Calculated properties

rock-salt silver(I) chloride (001) surface, 22.2 Å slab | LDA | ionization potential (IP): 5.7 eV; vs experiment: AgCl (Fm-3m): ionisation energy 6 eV (photoemission threshold)